Crystal, Space group, Functional, Remark, Result
tetragonal Al2SF4(201) surface, P4_2/n, DFT-r2SCAN, -, surface energy γ 0.61 J/m^2
rhombohedral Zn5I2O12 (zinc orthoperiodate), R-3, DFT-HSE06, -, calculated Eg 3.28 eV
hexagonal Ag5Al6O12, P-62m, DFT-r2SCAN, -, heat of formation -2.21 eV atom⁻¹
orthorhombic SrCuSbSeS2, Pmn2_1, r2SCAN+rVV10, -, elastic shear modulus 19 GPa; Young's modulus of elasticity 48 GPa
rhombohedral La4SeSI4, R-3m, r2SCAN+D4, -, elastic shear modulus 12 GPa; Young's modulus of elasticity 30 GPa
Ba3Sc4O9, R-3, DFT-r2SCAN, -, density 5.30 g/cm³; E_hull (compound itself excluded from the hull) -15 meV atom⁻¹; cohesive energy (E_coh) 6.51 eV atom⁻¹
tetragonal Ca15Tc(O2)16, I4/mmm, DFT-r2SCAN, the magnetic order is undecided, maximum atomic magnetic moment μ_max 3.63 Bohr magnetons; volume magnetization μ0M 0.10 T; energy by which FM order is favored over the best competing order -1 meV per magnetic atom
triclinic Ba8Hf6O19(O2), P1, DFT-r2SCAN, -, heat of formation -3.44 eV atom⁻¹